When Ge2Ta4N3 (#187) is calculated with r2SCAN meta-GGA, the shear modulus is 113 GPa and the Young's modulus E is 291 GPa. When ZnBeS2 (#122) is calculated with r2SCAN+rVV10, the shear modulus is 50 GPa and the Young's modulus E is 127 GPa. When CsRb2As2Cl9 (#164) is calculated with r2SCAN+rVV10, the shear modulus is 11 GPa and the Young's modulus E is 27 GPa. In experiments on ScAlO3 (perovskite, Pnma), the shear modulus is 140 GPa (isotropic aggregate). When ScAlO3 (Pna21) is calculated with r2SCAN meta-GGA, the shear modulus is 85 GPa and the Young's modulus E is 219 GPa. When PdGaSn (#216) is calculated with DFT (PBEsol), the shear modulus is 25 GPa and the Young's modulus E is 68 GPa. When Nd2Ir (#58) is calculated with r2SCAN meta-GGA, the shear modulus is 14 GPa and the Young's modulus E is 40 GPa. When Sr2CdF6 (#139) is calculated with r2SCAN+rVV10, the shear modulus is 30 GPa and the Young's modulus E is 80 GPa. When Ga2Al4CrV4SiO24 (#1) is calculated with r2SCAN meta-GGA, the shear modulus is 55 GPa and the Young's modulus E is 141 GPa. When Ti3B2N2 (#166) is calculated with r2SCAN meta-GGA, the shear modulus is 226 GPa and the Young's modulus E is 534 GPa. When Ca2Al2SiO7 (P21) is calculated with r2SCAN meta-GGA, the shear modulus is 55 GPa and the Young's modulus E is 141 GPa. When Hg4Hf5N4 (#187) is calculated with r2SCAN meta-GGA, the shear modulus is 36 GPa and the Young's modulus E is 98 GPa. When Mg4ZnO5 (#87) is calculated with r2SCAN meta-GGA, the shear modulus is 120 GPa and the Young's modulus E is 293 GPa. When Ta2NbCo3Si3 (#44) is calculated with r2SCAN meta-GGA, the shear modulus is 123 GPa and the Young's modulus E is 310 GPa. When NiPt (#166) is calculated with r2SCAN meta-GGA, the shear modulus is 104 GPa and the Young's modulus E is 270 GPa. When BaPd6O8 (#225) is calculated with r2SCAN meta-GGA, the shear modulus is 37 GPa and the Young's modulus E is 102 GPa. We ran r2SCAN+rVV10 on KSc4Zr4Nb2C9F2 (#166) and found that its shear modulus is 103 GPa and its Young's modulus E is 257 GPa.